a-Ga-Zn-O (cation ratio Ga:Zn = 5:1), Ga atom (bonded to 4 O; 2.93 Å from the defect) at an O vacancy holding one H (charge +1; as H on metal; the missing O was bonded to 3 Ga; nearest metals Ga at 1.6 Å, Ga at 2.0 Å, Ga at 3.0 Å, Ga at 3.1 Å and Zn at 3.3 Å); LAK on r2SCAN geometries (remark: such values missed their lab check; a learned potential made the glass; includes a lasting rearrangement of the glass); NQCC C_Q for Ga-71 -18.0 MHz
amorphous mixed oxide of indium, gallium and zinc in the atomic proportions 1:3:6, Ga atom (bonded to 5 O at 1.82 to 2.07 Å), pristine, quenched model 6; HSE06 on r2SCAN geometries (remark: such values missed their lab check; a learned potential made the glass); NQCC C_Q for Ga-71 -23.3 MHz